Calculations on the neutral germanium vacancy (next to 6 Zr) in CGeHfZr (space group P$\bar{6}$m2) (32-site supercell, all Δμ = 0 relative to the elemental phases) with HSE06 (remark: doubtful: it includes the strain energy of another functional's geometry) yield a defect formation enthalpy ΔH$_f$ of 2.33 eV.
With LDA, we obtain for the (110) surface of ScNi2Zn (space group P4/mmm) (11.0 Å film) an average DOS within approximately ±0.2 eV of the Fermi level of 0.488 states/eV per atom.
Calculations on a 2D sheet of indium gallium selenide InGaSe$_2$ (space group C2/m) (2L) with r2SCAN+D3(BJ) yield a theoretical minimum direct energy gap of 1.719 eV.
Calculations on AsS$_2$ (space group P2$_1$) with r2SCAN+rVV10 yield a formation energy from the elements of -0.20 eV atom⁻¹.
Calculations on the (110) surface of cobalt vanadium oxide CoVO$_4$ (space group Cmcm) (13.5 Å thick film) with HSE06 (remark: doubtful) yield an ionisation energy of 6.19 eV.
Calculations on RuIr (space group Cm) with r2SCAN yield an average DOS within approximately ±0.4 eV of the Fermi level of 0.915 states/eV per atom.
With HSE06, we obtain for the neutral selenium vacancy in CdS$_3$Se$_3$Zn$_5$ (space group R3) (simulation box of 24 atoms) an average outward displacement of the defect's nearest neighbors of -0.247 angstrom and a maximum change in position of a host atom of 0.950 angstrom.
Calculations on Hf substituting for Mg (6-fold site) in Mg2Mo3O8 (space group P63mc) (1 in 4) with r2SCAN (remark: doubtful: a label or description may not fit the structure that was computed) yield a lattice parameter along the a axis of 5.774 angstrom, a c-axis lattice parameter of 10.44 angstrom, a mean dopant-site bond length (CN = 6) of 2.092 angstrom and a volume change per atom of 1.653 %.
With r2SCAN, we obtain for La3BiO3 (space group C2/m) a formation energy from the elements of -3.03 eV atom⁻¹.
With PET-OMAD-S (machine-learned potential), we obtain for CaY2As2 (space group P4/mbm) a formation energy from the elements of -1.21 eV atom⁻¹.
With LDA, we obtain for Te substituting for S (site 2 of 2) in MgCu2SiS3Se (space group Cm) (1 in 12) (remark: doubtful: it includes the strain energy of another functional's geometry) a ΔE$_{sub}$ of 1.56 eV.
With SevenNet-l3i5 (machine-learned potential), we obtain for Ir2Ni10Cu3Au (space group Pmmm) a volume per atom of 11.9 Å3/atom.
With LDA, we obtain for the (100) surface of CaYZn4 (space group Immm) (6.6 Å film) a work function φ of 3.49 eV.
Calculations on a neutral Br-on-Cl antisite in Cs4HClBr2 (space group P2/m) (32-atom cell) with HSE06 yield an average outward displacement of the defect's nearest neighbors of 0.074 angstrom and a maximum change in position of a host atom of 0.080 angstrom.
With EV93, we obtain for a neutral Mn interstitial in Cs2LiMnH6 (space group P-3) (30-atom cell) a theoretical largest spacing between adjacent energy levels near the Fermi level of 0.423 eV and a theoretical energy gap between occupied and unoccupied states of 0.423 eV.
With PBEsol, we obtain for gold substituting for palladium (site 1 of 3) in Pd$_3$Al intermetallic (space group P4/mbm) (1-in-24 replacement) a ΔE$_{sub}$ of 0.05 eV.